| formula | symmetry | method | magnetic moment per atom [μB per atom] |
|---|---|---|---|
| tetragonal InTe2 | I4/mcm, tetragonal | r²SCAN+rVV10 | 0.00 |